monoclinic Cd4S3Se (space group Cm) by r2SCANh -> calculated band gap 1.94 eV
h-LiMnBO3, neutral missing O atom (site 3 of 3), 36-atom cell by r²SCAN (remark: not the ground state) -> net spin moment of the cell 30 μB, largest spin moment on one atom 4.362 μB